{"formula": "CaBiS2Br", "sg": "C2/m", "case": "(010) surface, 8.0 Å film", "xc": "r2SCAN+D3(BJ)+SOC", "remark": "doubtful: it includes the strain energy of another functional's geometry", "surface energy [J/m2]": 0.55}
{"formula": "Ag2Zn3Ga2", "sg": "C2/m", "case": "(001) surface, 19.6 Å film", "xc": "r2SCAN+SOC", "remark": "doubtful: it includes the strain energy of another functional's geometry", "surface energy [J/m2]": 0.68}